DFT results

| Formula | Symmetry | Theory | me* [m0] |
|---|---|---|---|
| Pb₂Sn₂S₃I₂ | P-3m1 | r2SCAN+rVV10 | 0.39 |
| CuSiSe2Br | Pmn21 | r2SCAN+D4 | 0.39 |
| PtSnS | P2₁3 | r2SCAN+rVV10 | 1.62 |
| NaSbSe2 | Fd-3m | DFT-r2SCAN | 0.28 |
| ordered CsCdI₀.₅Br₂.₅ | I422 | r2SCAN+rVV10 | 0.24 |
| LiAg₃O₂ | Ibam | DFT-r2SCAN | 1.12 |
| Rb₂HfBr₆ | P6₃mc | r2SCAN+rVV10 | 2.90 |
| CuMg₂I₅ | Cmcm | r2SCAN+rVV10 | 0.61 |
| wolframite-type MgWO4 | P2/c | DFT-r2SCAN | 3.01 |
| Sb2(AsO4)(PO4) | P-1 | DFT-r2SCAN | 1.55 |
| GaSnO(BO₃) | Pnma | DFT-r2SCAN | 0.84 |
| In2GaPS2 | P3m1 | r2SCAN+rVV10 | 0.16 |
| Na₂SrSbH | I4/mcm | r2SCAN+rVV10 | 0.43 |
| ordered Ba₀.₅Sr₀.₅O | I4₁/amd | DFT-r2SCAN | 0.53 |
| ZrBrCl₄ | P-1 | DFT-r2SCAN | 1.96 |
| RbAgTe | P4/nmm | DFT-r2SCAN | 0.19 |